DFT results

We ran GGA-PBEsol on the (11-20) face of SrY₂S₃ (space group P-3m1) (5.9 Å thick) and found that its density of states within about 0.2 eV of the Fermi energy is 0.436 states/eV per atom. When cadmium-site gallium in Cs₂Cd₂AsBi (space group P4mm) (1/8 substitution) is calculated with vdW-DF-C09, the density of states within about 0.4 eV of the Fermi energy is 0.116 states/eV per atom. We ran r2SCAN+SOC on the (001) face of Au₆AgIn₃ (space group P2₁/m) (10.1 Å thick) (remark: doubtful: it includes the strain energy of another functional's geometry) and found that its surface energy per unit area is 0.70 J m⁻². When the (11-20) surface of HgGe2S2 (space group R-3m) (3.6 Å film) is calculated with r²SCAN, the surface energy per unit area is 0.32 J m⁻². We ran r2SCAN+D3(BJ)-ATM+SOC on the (10-10) face of La₂PtAs₂ (space group P6₃/mmc) (15.0 Å thick) and found that its calculated Eg is 0.00 eV. We ran vdW-DF3-opt2 on a 2D sheet of Hf₃Te₂ (space group I4/mmm) (1-layer slab) and found that its calculated Eg is 0.00 eV. When a 2D sheet of GaAlS₃ (space group Cmc2₁) (1-layer slab) is calculated with r2SCAN+D3(BJ), the calculated direct band gap is 3.498 eV. When arsenic-site silicon in Sr₂YAsO₆ (space group R-3) (1/4 substitution) is calculated with HSE, the calculated largest energy gap near the Fermi level is 4.811 eV, the calculated highest occupied to lowest unoccupied eigenvalue gap is 0.472 eV, the net μ_spin per cell is 1 μ_B and the largest local magnetic moment (spin contribution) is 0.141 μ_B. When LiAl₅S₄Se₄ (space group P-42m) is calculated with SCAN+rVV10, the harmonic mean of the directional hole effective masses is 1.320 m_0. When GaAl₃N₂Sb₂ (space group Cmm2) is calculated with r²SCAN, the density of states within about 0.4 eV of the Fermi energy is 0.215 states/eV per atom. When yttrium-site scandium (12-fold site) in Y₄CuIn (space group P2₁/m) (1/16 substitution) is calculated with HSEsol, the density of states within about 0.4 eV of the Fermi energy is 0.621 states/eV per atom. When a slab model of the (001) surface of NbNi₂ (thickness ≈ 11 Å, indices referred to the ordered cell, V substituted for the outermost Nb) is calculated with HSE, the density of states within about 0.2 eV of the Fermi energy is 0.490 states/eV per atom. We ran r²SCAN on hafnium-site titanium in Be₁₇Hf₂ (space group R-3m) (1/4 substitution) and found that its a-axis lattice constant is 7.438 Å, its length of lattice vector c is 10.85 Å, its mean dopant-site bond length (CN = 19) is 2.721 Å and its ΔV_atom/V_atom is -1.191 %. We ran HSE06@PBE on Al₃AsP₂ (space group Cc) and found that its calculated Eg is 2.19 eV. We ran GGA-PBEsol on neutral interstitial nitrogen in YSiO (space group R-3m) (24-atom supercell, referenced to the pure elements) and found that its E_f is 0.60 eV. When the (101) face of PdFeOTe (space group P4/nmm) (3.5 Å thick) is calculated with GGA-PBEsol (remark: doubtful: the cells may differ in a second way, such as a distortion that only some of them made, so their differences needn't come from the stated change), the vacuum work function is 4.78 eV.